| crystal | system | functional | ionization potential [eV] |
|---|---|---|---|
| ZrSnS2Se2 | sheet, -0.5% biaxial strain in its plane | r2SCAN | 6.5 |